First-principles data

crystal  symmetry  method  result
monoclinic C8HN4O2Rb  P21/c  r2SCAN+rVV10  per-atom electron population of the occupied Rb(4p) states 6.0; normalized first moment of the occupied Rb 4p projected density of states about the VBM -9.13 eV; per-atom electron population of the occupied C(2p) states 2.3; normalized first moment of the occupied C 2p projected density of states about the VBM -5.74 eV; per-atom electron population of the occupied O(2p) states 4.6; normalized first moment of the occupied O 2p projected density of states about the VBM -4.06 eV
monoclinic Mo2YBa3O9  Cm  r2SCAN+U  per-atom electron population of the occupied Ba(5p) states 5.9; normalized first moment of the occupied Ba 5p projected density of states about the VBM -12.32 eV; per-atom electron population of the occupied Y(4d) states 1.3; normalized first moment of the occupied Y 4d projected density of states about the VBM -3.89 eV; per-atom electron population of the occupied Mo(4d) states 3.6; normalized first moment of the occupied Mo 4d projected density of states about the VBM -4.38 eV
rhombohedral ZrScPTe  R3m  r²SCAN  per-atom electron population of the occupied Sc(3d) states 2.0; scandium 3d band centre (filled states only, Fermi level at zero) -2.58 eV; per-atom electron population of the occupied Zr(4d) states 3.2; zirconium 4d band centre (filled states only, Fermi level at zero) -3.14 eV; per-atom electron population of the occupied P(3p) states 3.9; phosphorus 3p band centre (filled states only, Fermi level at zero) -3.99 eV
orthorhombic AuCs3S  Pnma  r2SCAN+rVV10  per-atom electron population of the occupied Cs(5p) states 6.0; normalized first moment of the occupied Cs 5p projected density of states about the VBM -8.43 eV; per-atom electron population of the occupied Au(5d) states 10; normalized first moment of the occupied Au 5d projected density of states about the VBM -2.57 eV; per-atom electron population of the occupied S(3p) states 5.4; normalized first moment of the occupied S 3p projected density of states about the VBM -0.18 eV
monoclinic Cr2Mo5V5  C2/m  r²SCAN  per-atom electron population of the occupied V(3d) states 3.9; vanadium 3d band centre (filled states only, Fermi level at zero) -1.62 eV; per-atom electron population of the occupied Mo(4d) states 5.3; molybdenum 4d band centre (filled states only, Fermi level at zero) -2.51 eV; per-atom electron population of the occupied Cr(3d) states 5.2; chromium 3d band centre (filled states only, Fermi level at zero) -1.66 eV
monoclinic BaGeRuO5  C2/c  r²SCAN  per-atom electron population of the occupied Ru(4d) states 5.9; normalized first moment of the occupied Ru 4d projected density of states about the VBM -3.44 eV; per-atom electron population of the occupied O(2p) states 5.0; normalized first moment of the occupied O 2p projected density of states about the VBM -3.94 eV
tetragonal Cu2YGe2  I4/mmm  r²SCAN  per-atom electron population of the occupied Y(4d) states 2.2; yttrium 4d band centre (filled states only, Fermi level at zero) -2.89 eV; per-atom electron population of the occupied Cu(3d) states 9.7; copper 3d band centre (filled states only, Fermi level at zero) -3.65 eV; per-atom electron population of the occupied Ge(4s) states 1.4; germanium 4s band centre (filled states only, Fermi level at zero) -9.45 eV
Sc2Ir3In  P-3m1  r²SCAN  per-atom electron population of the occupied In(5p) states 2.3; indium 5p band centre (filled states only, Fermi level at zero) -4.12 eV
tetragonal InMgSrGe2  I-4m2  r²SCAN  per-atom electron population of the occupied Ge(4p) states 3.4; germanium 4p band centre (filled states only, Fermi level at zero) -2.75 eV
orthorhombic TbNiSO7H3  P212121  r2SCAN+U  per-atom electron population of the occupied Tb(5d) states 1.1; normalized first moment of the occupied Tb 5d projected density of states about the VBM -4.33 eV; per-atom electron population of the occupied Ni(3d) states 8.2; normalized first moment of the occupied Ni 3d projected density of states about the VBM -2.45 eV; per-atom electron population of the occupied H(1s) states 0.3; normalized first moment of the occupied H 1s projected density of states about the VBM -6.08 eV
orthorhombic ordered In0.4Ga0.6  Fdd2  r²SCAN  per-atom electron population of the occupied In(5s) states 1.2; indium 5s band centre (filled states only, Fermi level at zero) -4.52 eV; per-atom electron population of the occupied In(5p) states 1.5; indium 5p band centre (filled states only, Fermi level at zero) -3.88 eV; per-atom electron population of the occupied Ga(4s) states 1.2; gallium 4s band centre (filled states only, Fermi level at zero) -5.69 eV
Mn4Co11Ge5  R-3m  r²SCAN  per-atom electron population of the occupied Mn(3d) states 5.8; manganese 3d band centre (filled states only, Fermi level at zero) -2.49 eV; per-atom electron population of the occupied Co(3d) states 7.9; cobalt 3d band centre (filled states only, Fermi level at zero) -2.29 eV; per-atom electron population of the occupied Ge(4s) states 1.4; germanium 4s band centre (filled states only, Fermi level at zero) -10.18 eV
monoclinic In2Au3Ag6  C2/m  r²SCAN  per-atom electron population of the occupied Ag(4d) states 9.8; silver 4d band centre (filled states only, Fermi level at zero) -4.94 eV; per-atom electron population of the occupied Au(5d) states 9.7; gold 5d band centre (filled states only, Fermi level at zero) -4.63 eV; per-atom electron population of the occupied In(5s) states 1.4; indium 5s band centre (filled states only, Fermi level at zero) -6.04 eV
triclinic Mo6O11  P-1  r2SCAN+U  per-atom electron population of the occupied Mo(4d) states 3.9; molybdenum 4d band centre (filled states only, Fermi level at zero) -3.93 eV; per-atom electron population of the occupied O(2p) states 4.9; oxygen 2p band centre (filled states only, Fermi level at zero) -4.76 eV
orthorhombic IrCo3  Pmmn  r²SCAN  per-atom electron population of the occupied Co(3d) states 7.7; cobalt 3d band centre (filled states only, Fermi level at zero) -2.65 eV; per-atom electron population of the occupied Ir(5d) states 8.1; iridium 5d band centre (filled states only, Fermi level at zero) -3.38 eV
monoclinic InBiSeS2  P21/m  r2SCAN+rVV10  per-atom electron population of the occupied Se(4p) states 4.6; normalized first moment of the occupied Se 4p projected density of states about the VBM -1.41 eV; per-atom electron population of the occupied S(3p) states 4.6; normalized first moment of the occupied S 3p projected density of states about the VBM -2.43 eV